DFT results

At the r2SCAN level, the (11-20) surface of SrPtWO6 (P312) (7.9 Å film) (remark: doubtful: a missing or small moment may come from starting with too little spin, or none) shows a γ_surf of 1.26 J/m^2.
According to PBEsol, a (100)-oriented surface of Cr-Rh-Co compound CrRh2Co (I4/mmm) (slab thickness = 3.7 Å) (remark: doubtful) has a DOS within ~0.2 eV of EF of 1.452 states/eV per atom, a spin polarization near the Fermi level of 55.53 % and a max. atomic spin moment ms of 2.754 μ_B.
At the HSE06 level, a (311)-oriented surface of Ir-Pt compound IrPt3 (Pm-3m) (slab thickness = 11.7 Å) shows a work function Φ of 5.57 eV.
At the LDA level, the Ce-Hg compound CeHg (Pm-3m) shows a magnetic moment of 0.57 Bohr magnetons per atom.